First-principles data

1. CaMo$_2$O$_4$ in #119, (100) surface: HSE06, as a correction to r²SCAN electron affinity by HSE06 4.44 eV, ionisation energy by HSE06 6.22 eV
2. Y$_3$ScO$_6$ in #148, (21$\bar{3}$4) surface: HSE06, as a correction to r²SCAN (remark: about 0.3 eV less on a face of like energy) electron affinity by HSE06 0.02 eV, ionisation energy by HSE06 6.24 eV
3. barium trisulfide in #113, (101) surface: HSE06, as a correction to r²SCAN (remark: about 1.3 eV more on a face of like energy) electron affinity by HSE06 2.57 eV, ionisation energy by HSE06 at the most stable face 5.06 eV
4. perovskite praseodymium scandate, (100) surface: HSE06, as a correction to r²SCAN (remark: 4f levels left out) electron affinity by HSE06 0.94 eV, ionisation energy by HSE06 7.05 eV
5. α-silver orthovanadate, (11$\bar{1}$) surface: HSE06, as a correction to r²SCAN (remark: about 0.6 eV less on a face of like energy) electron affinity by HSE06 4.23 eV, ionisation energy by HSE06 6.59 eV
6. barium metaniobate in #20, (011) surface: HSE06, as a correction to r²SCAN (remark: from the mean of two faces 0.9 eV apart; about 1.0 eV less on a face of like energy) electron affinity by HSE06 3.06 eV, ionisation energy by HSE06 7.66 eV